When O bound to the Si vacancy in dipalladium silicide (P-62m) (the lowest of the inequivalent Si sites, O next to 1 Si, host Si displaced off the lattice sites) is calculated with r2SCAN (remark: not checked against measurements), the binding energy of interstitial oxygen to the vacancy excluding ZPE (positive for attraction) is 0.62 eV and the vacancy trapping energy of interstitial oxygen with zero-point correction (positive when trapping is favorable) is 0.63 eV.

When gallium mononitride (P6_3mc) (wurtzite-type, sheared along [-12-10] on (10-11) with the remaining stresses relaxed to zero) is calculated with r2SCAN, the Cauchy shear stress at 21% shear strain is 19.8 GPa, the Cauchy shear stress at 24.5% shear strain is 21.9 GPa, the Cauchy shear stress at 28% shear strain is 23.5 GPa, the Cauchy shear stress at 31.5% shear strain is 24.1 GPa, the Cauchy shear stress at 33.2% shear strain is 23.9 GPa and the Cauchy shear stress at 35% shear strain is 22.7 GPa.

We ran r2SCAN+rVV10 on the ligand transfer F* + Hacac → acac* + HF, which hands acac to a top Y atom (originally bonded to 8 F) on YF3 surface with (010) orientation (simulation cell with a 1.66 nm² cross-section parallel to the surface) (remark: this method missed its lab check on barriers) and found that its E_a from the adsorbed state is 0.57 eV, its TS energy relative to separated reactants is -0.80 eV, its reverse activation energy from the adsorbed products is 0.16 eV and its maximum energy climb along the path through desorption, from any state to a later one is 1.34 eV.

We ran r2SCAN+rVV10 on vacancy-compensated layered hexagonal Al0.67Sc0.33N (buckling fixed at zero, 6.25 cation% Ca, 2.08% of N sites vacant) (0 GPa, Al29Sc16Ca3N47 quasirandom supercell, single configuration) and found that its average Bader charge of Al is 2.50 e, its average Bader charge of Sc is 1.87 e, its average Bader charge of Ca is 1.40 e and its average Bader charge of N is -2.27 e.

We ran transition-state theory on optB88-vdW//r2SCAN+rVV10 on the reaction [C2H5O]* + HfCl4 → Cl* + [C2H5O]HfCl3 at a full inhibitor layer of ethanol (bound by EtOH → C2H5O* + ½ H2; 5.4 per nm²), less one molecule per cell, on bare Co(0001) (1.47 nm² cell, gas at 10 Pa) (remark: not checked against measurements; other bonds change too; the reference layer relaxed to a lower form; with estimated vibrations) and found that its Arrhenius activation energy for desorption of the gaseous product at 250 °C is 0.84 eV and its log10 of the desorption rate constant of the gaseous product in s⁻¹ at 250 °C is 10.1.

When the gas-phase ion-pair formation e⁻ + SiH2(thf) → SiH(thf)⁺ + H⁻ + e⁻ (thf: tetrahydrofuran) is calculated with ωB97M-V//ωB97X-D3(BJ) (remark: not checked against measurements), the thermodynamic threshold (T = 0 K) is 8.09 eV.

When the etch step HBr(g) → Br (held as an anion, near the surface but with no covalent bond to it) + H (on 1 O) (HBr splitting its H-Br bond, starting over Ga and O) on amorphous InGaZnO4 with 6.9 OH per nm² (1.16 nm² cell) is calculated with ωB97M-V//r2SCAN+rVV10 (remark: not checked against measurements; one patch of a glass that a learned potential made; the surface is metastable, as it has a lower form), the reaction energy relative to the separated reactants is -1.30 eV.

We ran PBEsol on HSE06 geometries on substitutional copper (CuC) in diamond (carbon) (charge -2, spin 1/2, about Cs symmetry, nucleus: C with 4 C at 1.53 to 1.55 Å, 3.97 Å from the atom with the most spin) and found that its isotropic ¹³C hyperfine coupling constant is 19.6 MHz, its ¹³C anisotropic hyperfine parameter b (A∥ = a + 2b) is 2.50 MHz and its N↑ − N↓ in the atom's Voronoi cell is 0.020 electrons.

We ran HSE06 ΔSCF on r2SCAN+rVV10 geometries on an O atom (in ClH2HfO2; bonded to H and Hf; one of 2 alike) of the adsorbed product of the step O-HfCl2(OH)* + H2O → O-HfCl(OH)2* + HCl (earlier: HfCl4 binds at O-H and loses Cl as HCl, then H2O replaces the grafted group's Cl with OH, releasing HCl) on silanol-terminated SiO2 (α-cristobalite, (101) face) with 4.9 single ≡Si–OH sites per nm² (θ = 0.61 nm⁻²) (remark: not checked against measurements; the product may have lower forms) and found that its O 1s XPS peak shift in binding energy, referenced to O with 2 bonded H neighbours in H2O vapour is -1.99 eV.

We ran r2SCAN+rVV10 on the band of the Ge-Si stretch of SiH2 bonded to C and Ge (one mode per cell) at the reacting site after the step SiH3CH3(g) → SiH2CH3* + H* (at the two atoms of one dimer (bare Ge and bare Ge)) on otherwise H-covered Si(001)-2×1 (2.4 nm² cell) (remark: the product may have lower forms) and found that its harmonic normal-mode frequency is 344 cm^-1 and its harmonic frequency of the deuterated isotopologue (D replacing H) is 332 cm^-1.

When Cp adsorbed on Al/Ni-terminated NiAl(110) is calculated with RPBE//rev-vdW-DF2 (remark: the same calculation in rev-vdW-DF2 missed its lab check), the formation energy (reference species: CH4(g), H2(g)) is 7.09 eV.

When the gas-phase reaction MoOCl4 → MoOCl3 + Cl is calculated with CCSD(T)//PBE0-D3(BJ), the molar reaction enthalpy at 298 K is 191.8 kJ mol⁻¹.

When the reaction of adsorbed Si3H8 with adsorbed Br to form adsorbed SiH3SiH2SiH2 and adsorbed HBr on the Si-terminated (112) surface of MoSi2 in the tetragonal structure is calculated with rev-vdW-DF2 (remark: this method missed its lab check), the barrier height from the separately adsorbed reactants is 1.25 eV.

When ZrO2 in the tetragonal P42/nmc structure with Ba replacing 3.12% of the cations, charge-balanced by vacancies on 1.56% of the O sites (epitaxially strained to the (111) plane of the polar phase at +3% biaxial strain, in its own lowest-energy orientation, single Zr31BaO63 SQS) is calculated with PBEsol (remark: not checked against measurements; the tetragonal cell is distorted, and is tetragonal only on average), the shortest pseudocubic lattice parameter is 5.156 Å, the middle pseudocubic lattice parameter is 5.172 Å and the max(a_pc, b_pc, c_pc) is 5.237 Å.

When a hydrogen–hydrogen defect pair (H(i)–H(i)) in cuprite red copper oxide (minimum-energy configuration at every charge state) is calculated with DD-r2SCAN (remark: not checked against measurements), the defect relaxation volume for q = 0 is 9.3 Å3, the (dE_f/dε_∥)_min over orientations, (001) biaxial strain, tension positive, q = 0 is -42 meV/%, the (dE_f/dε_∥)_max over orientations, (001) biaxial strain, tension positive, q = 0 is 19 meV/%, the lowest slope of formation energy vs. tensile strain among defect orientations, uniaxial stress along [110], charge 0 is -56 meV/% and the strain derivative of the defect formation energy for uniaxial stress along [110] (tensile strain positive), charge state 0, maximum over defect orientations is 33 meV/%.

We ran r2SCAN+rVV10 on pyridine adsorbed on hydroxylated monoclinic ZrO2(-111), with 4.5 bridging OH per nm² (coverage 0.75 per nm², intact) and found that its shortest N-Zr bond length between adsorbate and surface is 2.50 Å.

We ran scalar-relativistic MP2 on the Cr + Os system (two neutral atoms in free space) (lowest potential curve found, separated-atom asymptote set to zero) (remark: not checked against measurements; lacks spin-orbit coupling, which matters here) and found that its pair potential V(r) at r = 1 Å is 124.5 eV, its pair potential V(r) at r = 1.1 Å is 70.38 eV, its pair potential V(r) at r = 1.8 Å is -2.526 eV and its pair potential V(r) at r = 2 Å is -0.616 eV.

We ran rev-vdW-DF2 on Co(CH3C(O)CHC(CH2)O)(acac)2 adsorbed on Co/Si-terminated CoSi(100) (acac: acetylacetonate) (remark: this method missed its lab check) and found that its energy of formation from Co(s), CH4(g), H2O(g) and H2(g) is 12.81 eV.

We ran r2SCAN+rVV10 on pseudomorphic Pb on bare TaC(100) (2 monolayers) and found that its work function is 3.70 eV, its shortest distance between the first layer and substrate Ta atoms is 3.15 Å, its Bader atomic charge averaged over the first layer is -0.08 e and its magnitude of the Hirshfeld spin population N↑ − N↓ per atom in the top layer is 0.00 μB.

When an F atom (bonded to C; one of 7 alike) of intact adsorbed octafluorocyclobutane on bare α-Al2O3 (0001) substrate (θ = 0.73 nm⁻²) is calculated with r2SCAN+rVV10, the d(F–C) is 1.34 Å and the height h above the top non-H atom of the adsorbate-free slab is 4.7 Å.

When gaseous RuCpH(CO)2⁺ (doublet, cation of: dicarbonyl(cyclopentadienyl)hydridoruthenium) is calculated with ωB97X-D3(BJ), the Hirshfeld spin population of the monatomic H ligand on the central Ru is 0.01 and the Hirshfeld-integrated spin density on each CO fragment is 0.08.

When the reaction MoF6 → MoF5* + F* (dissociative adsorption) on Rh(111) surface, no adsorbates or surface termination groups (cell cross-section 0.99 nm² parallel to the surface) is calculated with transition-state theory on r2SCAN+rVV10 (remark: this method missed its lab check on barriers; r2SCAN+rVV10's magnetism here may be an artefact), the log10 of the surface reaction rate constant in s⁻¹, starting from the adsorbed state, at 100 °C is 7.5, the log10 of the surface reaction rate constant in s⁻¹, starting from the adsorbed state, at 200 °C is 8.4, the log10 of the surface reaction rate constant in s⁻¹, starting from the adsorbed state, at 300 °C is 8.9 and the log10 of the surface reaction rate constant in s⁻¹, starting from the adsorbed state, at 400 °C is 9.3.

When a free-standing (111) film of 2 cation layers cut from monoclinic (P21/c) Hf0.5Zr0.5O2 (Hf and Zr in alternate planes, with 4 × (O replaced by 2 F) on each face per 49 Å² cell) is calculated with PBEsol on r2SCAN+rVV10 geometries (remark: not checked against measurements; it may have no barrier to the lower form; only metastable), the specific surface energy (mean of both faces, relative to the crystal and free HF and H2O at 0 K) is -0.7 J/m^2, the formation energy relative to bulk monoclinic P21/c and gas-phase HF and H2O at 0 K is -509.3 meV per cation, the reaction energy relative to the bare film per O replaced by 2 F, consuming HF and releasing H2O (negative if favorable) is -1.512 eV and the vacuum-level difference ΔE_vac between the two sides (absolute value) is 0.04 eV.

When an In atom (bonded to 5 O at 2.09 to 2.27 Å) in amorphous 3:2:1 indium-gallium-zinc oxide (defect-free, melt-quenched sample 1) is calculated with r2SCAN with semicore states (remark: such values missed their lab check, which had only other elements; a learned potential made the glass), the C_Q (e²qQ/h) of ¹¹⁵In is 308 MHz.